Computed values

Ba3In5 (P63/mmc) by DFT-HSE06 => density of states within about 0.4 eV of the Fermi energy 0.424 states/eV per atom
Nb<sub>6</sub>O (C2/m, #12), neutral niobium vacancy defect (site 2 of 2), 28-atom cell, Nb-rich by r2SCAN+SOC (remark: doubtful: it includes the strain energy of another functional's geometry) => formation enthalpy 3.20 eV
CaOBr (C2/m), sheet, 2 layers by DFT-r2SCAN => VBM depth below vacuum 7.81 eV
AgAlSiTe4 (I-4), neutral Li interstitial, 35-atom cell, from the pure elements by PET-OMat-S (machine-learned potential) => formation enthalpy -0.81 eV
ordered Cd<sub>0.6</sub>Hg<sub>0.2</sub>Zn<sub>0.2</sub>S(11-20) slab (R3m, #160), 8.1 Å film by DFT-r2SCAN => EA 4.30 eV
Sc<sub>5</sub>As<sub>4</sub>Se(010) slab (Immm, #71), 10.8 Å film by rev-vdW-DF2 (remark: doubtful: it includes the strain energy of another functional's geometry) => E<sub>surf</sub> 0.83 J/m²
tetragonal yttrium oxide chloride(100) slab (P4/nmm, #129), 9.7 Å film by LAK => calculated lowest direct bandgap 5.208 eV
kieserite-type H<sub>2</sub>NiSeO<sub>5</sub>, neutral oxygen vacancy defect (next to 2 H), 36-atom cell, from the pure elements by DFT-PBEsol => formation enthalpy 4.26 eV
GaMn<sub>6</sub>ScGe<sub>5</sub> (P-6m2, #187), neutral germanium vacancy defect (site 1 of 4), 39-atom cell, from the pure elements by DFT (LDA) (remark: doubtful: it includes the strain energy of another functional's geometry) => formation enthalpy 3.84 eV
RhZn2Ga (P21/m), (010) surface, 6.2 Å film by TM => calculated band gap 0.00 eV
ordered TaW<sub>2.5</sub>Mo<sub>0.5</sub> (Pbam, #55), neutral tungsten vacancy defect (site 2 of 3), 32-atom cell, from the pure elements by MACE-MPA-0 (machine-learned potential) => formation enthalpy 4.15 eV
Pb<sub>3</sub>Se<sub>2</sub>Br<sub>2</sub> (P-1, #2) by DFT-r2SCAN => hole effective mass (harmonic mean over directions) 0.386 m₀
Ni<sub>5</sub>Co(110) slab (P4/mmm, #123), 5.2 Å film by DFT-HSE06 (remark: doubtful: the run may have ended in a false, metastable or unconverged electronic or spin state) => workfunction 4.32 eV
PbSn<sub>2</sub>Nb<sub>3</sub>Zr<sub>3</sub> (P-62m, #189) by DFT-PBEsol => mean atomic volume 20.9 Å³ per atom
wolframite-type magnesium molybdate, indium substitutional on molybdenum, 1 in 4 by DFT-HSE06 => cell parameter a 4.694 Å, b lattice parameter 5.786 Å, length of lattice vector c 5.049 Å, average of the 4 shortest interatomic distances from the doping site 2.110 Å, relative change in volume per atom 5.178 %
orthorhombic lanthanum orthotantalate, copper substitutional on tantalum, 1 in 4 by DFT-PBEsol => ΔE<sub>sub</sub> 11.54 eV